amorphous-phase SnO2, reaction Sn-O + NH3 → Sn-NH2 + H-O of one molecule with one Sn-O bond, product structure, from one representative bond of length 2.06 Å between the attacked Sn (bound to 5 O) and the departing O (bound to 3 Sn, at 119° and 131° to the bond) / r2SCAN+rVV10 (remark: a learned potential made the glass; other bonds change too) / Bader charge on the attacked Sn atom 2.52 e / Bader charge on the leaving O atom -1.33 e / Bader charge on the N atom of the molecule -1.33 e / Bader effective charge of the H atom that undergoes transfer 0.64 e